Computed values

| Formula | System | Method | ⟨d⟩ of the stretching bonds [Å] |
|---|---|---|---|
| OH-terminated α-cristobalite SiO₂(101) with 4.9 single Si-OH groups per nm² | band of the O-H stretch of OH bonded to Si (one mode per cell) at the reacting site before the step O-SiMe3* + GaMe3 → O-GaMe2* + SiMe4 (earlier: SiMe3(NMe2) binds at O-H and loses NMe2 as HNMe2), slab model with a cell area of 1.6 nm² | rev-vdW-DF2 | 0.974 |